Simulation summary

According to r2SCAN+rVV10, trigonal SrLaTe2 (P-3m1) has a N_4d(E_F) of Sr in states/(eV·Sr atom) of 0.11, a N_5d(E_F) of La in states/(eV·La atom) of 1.03, a N_4f(E_F) of La in states/(eV·La atom) of 0.22, a N_5s(E_F) of Te in states/(eV·Te atom) of 0.002 and a N_5p(E_F) of Te in states/(eV·Te atom) of 0.046.

At the r²SCAN level, Ca6CrN5 (P63/mcm) shows a shortest Cr–N distance of 1.78 Å and a shortest Ca–N distance of 2.40 Å.